* TaNb$_4$C$_5$ (space group Immm): RPBE H adsorption energy (RPBE) 0.16 eV, ΔE_OH* (RPBE) -0.628 eV, RPBE adsorption energy of H relative to that of OH 0.79 eV
* CaMgPt$_2$P$_2$ (space group Pmc2$_1$), (100) facet: RPBE H adsorption energy (RPBE) -0.75 eV
* Dy$_4$CrGa$_{12}$ (space group Im-3m), (111) facet: RPBE H adsorption energy (RPBE) -0.42 eV
* VRu$_4$Si$_3$ (space group P4/mmm), (100) facet, slab: large: RPBE H adsorption energy (RPBE) -0.50 eV, ΔE_OOH* (RPBE) 2.534 eV, RPBE adsorption energy of H relative to that of OOH -3.03 eV
* DyZrSb (space group I4/mmm), (001) facet: RPBE H adsorption energy (RPBE) -0.28 eV, S adsorption energy (RPBE) -1.99 eV, RPBE adsorption energy difference E$_{ads}$(H) − E$_{ads}$(S) 1.71 eV
* 6H-perovskite Ba$_3$NiRu$_2$O$_9$, (10-10) facet: RPBE H adsorption energy (RPBE) -0.69 eV, ΔE_CH$_3$* (RPBE) 0.66 eV, RPBE adsorption energy of H relative to that of CH$_3$ -1.35 eV
* Heusler CuAuZn$_2$ (space group Fm-3m), (110) facet: RPBE H adsorption energy (RPBE) 0.18 eV, ΔE_OH* (RPBE) 0.05 eV, RPBE adsorption energy of H relative to that of OH 0.13 eV
* Mg$_7$Hg$_2$ (space group P-3m1), (11-20) facet: RPBE H adsorption energy (RPBE) -0.01 eV, ΔE_OH* (RPBE) -1.54 eV, RPBE adsorption energy of H relative to that of OH 1.53 eV